First-principles data

With HSE06, we obtain for the (010) face of Ta3W2Mo2 in P-1, triclinic (slab thickness = 17.9 Å) (remark: doubtful: a label or description may not fit the structure that was computed) a work function of 4.40 eV. With r²SCAN, we obtain for the (110) face of Sc2In3 in P4/m, tetragonal (slab thickness = 10.0 Å) a work function of 3.47 eV.